Compound & Space group & Functional & Calculated band-gap energy [eV] \\
\hline
Ni$_5$PtSi$_3$ (nickel platinum silicide) & Amm2 & r2SCAN+rVV10 & 0.0 \\